Calculated properties

- cubic gallium monophosphide, Ga_P, charge -1, spin 1/2, about Cs symmetry, nucleus: Ga with 1 Ga at 2.35 Å and 3 P at 2.37 to 2.38 Å, 2.35 Å from the atom with the most spin: HSE06 (remark: the isotropic part lacks core polarization) gallium-69 hyperfine parameter along the principal axis of weakest coupling -54.3 MHz, ⁶⁹Ga A-tensor eigenvalue of intermediate magnitude -56.0 MHz, principal value of A(⁶⁹Ga) with the greatest magnitude -57.9 MHz
- wurtzite GaN [P63mc], Ir on Ga's site, charge -1, spin 3/2, about C3v symmetry, nucleus: Ga with 4 N at 1.90 to 1.97 Å, 3.15 Å from the atom with the most spin, mean of 3 alike: HSE06 (remark: the isotropic part lacks core polarization) gallium-69 hyperfine parameter along the principal axis of weakest coupling 9.69 MHz, ⁶⁹Ga A-tensor eigenvalue of intermediate magnitude 11.4 MHz, principal value of A(⁶⁹Ga) with the greatest magnitude 12.9 MHz